rev-vdW-DF2 predicts that an adsorbed layer of CH₃C on Al-terminated Al₃Ta(110) (periodic surface cell of 1.4 square nanometres) has a φ (coverage 0.7 nm⁻²) of 4.04 eV, a mean net charge per adsorbate from Bader analysis, coverage 0.7 per nm² of -1.77 e, a φ (coverage 2.9 nm⁻²) of 4.04 eV, a mean net charge per adsorbate from Bader analysis, coverage 2.9 per nm² of -1.77 e, a φ (coverage 4.3 nm⁻²) of 3.96 eV and a mean net charge per adsorbate from Bader analysis, coverage 4.3 per nm² of -1.78 e.
r2SCAN+rVV10 predicts that initially bare NiAl(110), after adsorbing 17.3 N per nm² (0.92 nm² cell) (remark: a rebuilt layer, which a real surface needn't reach; this method missed its lab check on level shifts) has a work function of 4.72 eV and a ΔΦ relative to the unmodified surface of -0.15 eV.
rev-vdW-DF2 predicts that Al(CH₃)-covered Al/Co-terminated CoAl(110) (periodic surface cell of 0.91 square nanometres) has a φ (coverage 1.1 nm⁻²) of 4.72 eV, a mean net charge per adsorbate from Bader analysis, coverage 1.1 per nm² of 0.90 e, a φ (coverage 2.2 nm⁻²) of 4.56 eV, a mean net charge per adsorbate from Bader analysis, coverage 2.2 per nm² of 0.94 e, a φ (coverage 3.3 nm⁻²) of 4.45 eV and a mean net charge per adsorbate from Bader analysis, coverage 3.3 per nm² of 0.91 e.
rev-vdW-DF2 gives adsorbed C₂H₅ on the (111) surface of iridium (periodic surface cell of 1.03 square nanometres) (remark: a forced packing, past saturation) a φ (coverage 9.7 nm⁻²) of 4.03 eV and a mean net charge per adsorbate from Bader analysis, coverage 9.7 per nm² of -0.15 e.